Computed values

With r²SCAN, we obtain for Sc2AuIn (P4/mmm) a compression modulus of 88 GPa.
With MEAM (force field), we obtain for MnFe6Ni (Pmm2) a compression modulus of 168 GPa.
Calculations on hcp scandium (P6_3/mmc) with BEEF-vdW yield a compression modulus of 54 GPa. As measured, it has a bulk modulus of 57 GPa (293 K, adiabatic).
Calculations on BeMnTe2 (I-42d) with MACE-MPA-0 (machine-learned potential) (remark: not the ground state) yield a compression modulus of 48 GPa.
With SevenNet-0 (machine-learned potential), we obtain for TaRuPd4 (F-43m) (on the lattice of TaRuNi4) a compression modulus of 617 GPa.
Calculations on Ag2SnSe3 (Cmc2_1) with MACE-MPA-0 (machine-learned potential) yield a compression modulus of 39 GPa.
Calculations on SrCaPb2S4 (Imma) with MACE-MPA-0 (machine-learned potential) yield a compression modulus of 51 GPa.
With MACE-MPA-0 (machine-learned potential), we obtain for cobaltic oxide (Ia-3) a compression modulus of 105 GPa.
Calculations on Zr10PdPt (C2/m) with EAM (force field) yield a compression modulus of 113 GPa.
Calculations on SnGe4Se2Te3 (R3m) with PET-MAD-S 1.6 (machine-learned potential) (remark: doubtful: it relaxed to a cell whose proportions differ from the given one's by over 8%) yield a compression modulus of 29 GPa.
With PET-OMat-S (machine-learned potential), we obtain for V3GaC2 (P6_3/mmc) a compression modulus of 179 GPa.
Calculations on Ag6Pd (R-3) with r²SCAN yield a compression modulus of 113 GPa.
With PBEsol, we obtain for Nb3Co4Ge2Si2 (Immm) a compression modulus of 221 GPa.
With PBEsol, we obtain for RbFeF6 (R-3m) (with the lattice vectors of RbRuF6) a compression modulus of 10 GPa.
Calculations on Ti2NbAl (P4/mmm) (with the lattice vectors of Ti2MoAl) with PBEsol yield a compression modulus of 153 GPa.
With PBEsol, we obtain for ordered CdSe0.125Te0.875 (Pmm2) a compression modulus of 42 GPa.